Calculated properties

- bixbyite In2O3 in Ia-3, Al on In's site next to Mo on In's site, charge +2, spin 1/2, on the In site with 6 O at a mean 2.18 Å and the In site with 6 O at a mean 2.19 Å, about C1 symmetry, nucleus: Mo with 6 O at 1.81 to 2.24 Å, part of the defect and with the most spin: r2SCAN on HSE06 geometries (remark: transition-metal guests' couplings missed their lab check; the orbital term is left out, and may be large) isotropic ⁹⁵Mo hyperfine coupling a 87.0 MHz, axial ⁹⁵Mo hyperfine coupling b (A∥ = a + 2b) 32.0 MHz
- carbon (C) in Fd-3m, substitutional molybdenum, charge -1, spin 1/2, about D2d symmetry, nucleus: Mo with 12 C at 1.86 to 2.59 Å, part of the defect and with the most spin: DD-PBE0 on HSE06 geometries (remark: transition-metal guests' couplings missed their lab check; the orbital term is left out, and may be large) isotropic ⁹⁵Mo hyperfine coupling a 45.3 MHz, axial ⁹⁵Mo hyperfine coupling b (A∥ = a + 2b) -23.4 MHz